Within r2SCAN, a (021) slab of Cu2GaTe3 (Cc) is found to have a surface energy of 0.47 J/m2.

Within r2SCAN, the (201) surface of Ta4NiAl (P4/nbm) (no spin) is found to have a surface energy of 2.82 J/m2.